DFT results

* cubic FeCo7 [Fm-3m, cubic], single palladium impurity atom: r²SCAN dilute heat of solution of Pd 0.29 eV, enthalpy of solution of Pd at saturation 0.37 eV, Pd impurity relaxation volume Ω_rel 4.2 Å³
* β-WB [Cmcm], dilute Pd solute: r²SCAN dilute heat of solution of Pd 1.03 eV, enthalpy of solution of Pd at saturation 1.26 eV, Pd impurity relaxation volume Ω_rel 0.6 Å³
* orthorhombic Co6Ge2Si [Amm2, orthorhombic], single palladium impurity atom: r²SCAN dilute heat of solution of Pd -0.26 eV, enthalpy of solution of Pd at saturation 0.42 eV, Pd impurity relaxation volume Ω_rel 5.6 Å³
* β-divanadium nitride, single palladium impurity atom: r²SCAN dilute heat of solution of Pd 2.43 eV, enthalpy of solution of Pd at saturation 2.62 eV, Pd impurity relaxation volume Ω_rel 3.9 Å³
* hexagonal Ru7B3 [P63mc, hexagonal], single palladium impurity atom: r²SCAN dilute heat of solution of Pd 0.37 eV, enthalpy of solution of Pd at saturation 0.50 eV, Pd impurity relaxation volume Ω_rel 1.1 Å³
* orthorhombic NbRe [Cmmm, orthorhombic], single palladium impurity atom: r²SCAN dilute heat of solution of Pd 0.65 eV, enthalpy of solution of Pd at saturation 1.10 eV, Pd impurity relaxation volume Ω_rel 0.7 Å³
* HfZr5N5 [C2/m], dilute Pd solute: r²SCAN dilute heat of solution of Pd 2.32 eV, enthalpy of solution of Pd at saturation 3.67 eV, Pd impurity relaxation volume Ω_rel 1.5 Å³
* orthorhombic Ti2GeSi3 [Pmmn, orthorhombic], single palladium impurity atom: r²SCAN dilute heat of solution of Pd -0.82 eV, enthalpy of solution of Pd at saturation 0.20 eV, Pd impurity relaxation volume Ω_rel 0.7 Å³
* Co7Ni2 [P-31m], dilute Pd solute: r²SCAN dilute heat of solution of Pd 0.24 eV, enthalpy of solution of Pd at saturation 0.28 eV, Pd impurity relaxation volume Ω_rel 5.2 Å³
* B2 ruthenium monosilicide, single palladium impurity atom: r²SCAN dilute heat of solution of Pd 0.47 eV, enthalpy of solution of Pd at saturation 0.84 eV, Pd impurity relaxation volume Ω_rel 3.8 Å³